{"compound": "MnGa₂Se₂S₂", "space_group": "C2, #5", "method": "hybrid DFT (HSE06)", "calculated energy band gap [eV]": 3.12}
{"compound": "K₃Be₂F₈", "space_group": "R3̄m, #166", "method": "hybrid DFT (HSE06)", "calculated energy band gap [eV]": 0.00}
{"compound": "Rb₄AsBr", "space_group": "C2/c, #15", "method": "hybrid DFT (HSE06)", "calculated energy band gap [eV]": 0.28}
{"compound": "Ce₂PmSmN₄", "space_group": "P2/m, #10", "method": "hybrid DFT (HSE06)", "remark": "4f levels left out", "calculated energy band gap [eV]": 0.00}
{"compound": "BaV₂O₅", "space_group": "Pmmn, #59", "method": "hybrid DFT (HSE06)", "calculated energy band gap [eV]": 3.31}
{"compound": "MnFeP₄O₁₂", "space_group": "C2/c, #15", "method": "hybrid DFT (HSE06)", "calculated energy band gap [eV]": 4.44}
{"compound": "Hf₆Sn₂Si", "space_group": "P6̄2m, #189", "method": "DFT (r2SCAN)", "calculated energy band gap [eV]": 0.00}
{"compound": "Nd₃NiGaS₇", "space_group": "P6₃, #173", "method": "hybrid DFT (HSE06)", "remark": "4f levels left out", "calculated energy band gap [eV]": 2.90}
{"compound": "Na2Cd2F7", "space_group": "Cmmm", "method": "hybrid DFT (HSE06)", "calculated energy band gap [eV]": 0.00}
{"compound": "Cs₃Al₂As₃", "space_group": "P2₁/m, #11", "method": "hybrid DFT (HSE06)", "calculated energy band gap [eV]": 1.84}
{"compound": "Au4GeBi2", "space_group": "P21/m", "method": "hybrid DFT (HSE06)", "calculated energy band gap [eV]": 0.00}
{"compound": "YB₅O₉", "space_group": "P2₁/c, #14", "method": "hybrid DFT (HSE06)", "calculated energy band gap [eV]": 7.40}